BLYP+D3 gives C₁₀H₁₂O₈ (P1̄) (P = 1.5 GPa) (remark: doubtful) a me* of 5.19 m0.
DFT (PBEsol) predicts that RbCuSi₂ (P4₂/mmc) (remark: doubtful: it relaxed to a cell whose proportions differ from the given one's by over 8%) has a me* of 0.10 m0.
DFT (PBEsol) predicts that SrCuSeF (P4/nmm) has a me* of 0.24 m0.
r2SCAN+D3(BJ) predicts that C₄H₆N₂S₂Sn (Pmmn) (P = 2 GPa) has a me* of 0.93 m0.
DFT (PBEsol) gives Y₂Si₂S₇ (C2/m) a me* of 0.41 m0.
r2SCAN+D3(BJ) gives calcium monoselenide (R3̄m) a me* of 0.35 m0.
r2SCAN meta-GGA predicts that Al₆N₅As (R3) (-0.5% (0001) biaxial strain) has a me* of 0.27 m0.
r2SCAN meta-GGA gives CdZn3S2Se2 (Pmm2) a me* of 0.15 m0.
r2SCAN+rVV10 gives C6H4ClN3 (P-1) (remark: doubtful) a me* of 3.59 m0.
r2SCAN meta-GGA predicts that LiNbTe₂ (P6₃/mmc) has a me* of 0.52 m0.
rVV10 predicts that C₆H₁₀N₂O₄ (Ibam) (P = 8 GPa) has a me* of 2.20 m0.
GAM predicts that Mg₃Cd₃S₄Se₂ (P3m1) has a me* of 0.20 m0.
DFT (PBEsol) gives Sc7AlN8 (Imm2) (at 8 GPa) a me* of 0.36 m0.
r2SCAN+D3(BJ) gives niobia (P1̄) (remark: doubtful) a me* of 1.56 m0. Experimentally, Nb2O5 (α) has an electron mass of 4 m_e (oxygen-deficient, n-type, Seebeck effect).
PBEsol+D3 predicts that CI4 (Fdd2) has a me* of 0.55 m0.
BLYP gives ordered Mg₀.₂₅Cd₀.₇₅Se₀.₂₅Te₀.₇₅ (R3m) a me* of 0.09 m0.
HSE06 hybrid DFT predicts that Mn2GeSe4 (I-42m) (-1.6% uniaxial strain along [001]) has a me* of 0.61 m0.
DFT (PBEsol) predicts that Ag₃AsSe₃ (R3c) (+1.5% (0001) biaxial strain) (remark: doubtful) has a me* of 0.39 m0.
AM05 predicts that Rb₂CdTiO₄ (I4̄) has a me* of 0.63 m0.
BEEF-vdW predicts that K3Tl3H4F2 (C2) (on the lattice of Cs3K3H4F2) has a me* of 0.67 m0.
r2SCAN+D3(BJ) predicts that AuC₂N₃ (Cmcm) has a me* of 0.27 m0.
HSE06+D3 predicts that Ga3AlSe2S2 (P3m1) (+1.2% uniaxial strain along [1-100]) has a me* of 0.51 m0.
HSE06+D3 predicts that C₆H₆AlIO₂ (P1̄) (remark: doubtful) has a me* of 4.20 m0.
r2SCAN meta-GGA predicts that La4PdO8 (Cmmm) (remark: doubtful) has a me* of 1.62 m0.